Computed values

crystal	space group	system	functional	remark	substitution energy E$_{sub}$ [eV]
C15 TiCo$_2$	Fd-3m	point defect Nb$_\text{Ti}$, 1-in-8 replacement	DFT (LDA)	doubtful: it includes the strain energy of another functional's geometry	0.49
full-Heusler MnCo$_2$Al	-	point defect Rh$_\text{Co}$, 1-in-16 replacement	PET-OMat-S (machine-learned potential)	-	-0.47
Pd$_3$Bi$_2$S$_2$	I2$_1$3	point defect Sb$_\text{Bi}$, 1-in-8 replacement	DFT-r2SCAN	-	0.05
B2 CoAl	-	point defect In$_\text{Al}$, 1-in-16 replacement	DFT-HSE06	-	2.46
Cr$_6$GaGe	Pm-3	point defect Pb$_\text{Ga}$, 1-in-4 replacement	PET-MAD-S 1.6 (machine-learned potential)	-	3.27
Ba$_2$CuSi$_2$O$_7$	P-42$_1$m	point defect Sb$_\text{Si}$, 1-in-8 replacement	DFT-PBEsol	-	5.58
Ba2MgZn3Si4	P-4m2	In substituting for Zn (4-fold site), 1 in 12	SG4	doubtful: it includes the strain energy of another functional's geometry	-0.15
TaP	I41md	Bi substituting for P, 1 in 18	DFT-HSE06	doubtful: it includes the strain energy of another functional's geometry	4.61